TiTa2Mo5 (space group I4/mmm) / GGA-PBEsol (remark: without LO-TO splitting) / top zone-centre optical mode 282 1/cm
MgS3Te2Zn4 (space group I-4m2, No. 119) / PET-OMat-S (machine-learned potential) / V/N 24 Å³ per atom